Calculated properties

At the HSE06-D3(BJ) on r2SCAN+rVV10 geometries level, a single N2 molecule on freestanding monolayer h-BN with a pore formed by removing one N atom and its three neighbors and replacing the 6 edge atoms with O (activated complex for permeation) shows a theoretical Γ-point band gap (68-atom sheet supercell) of 5.88 eV.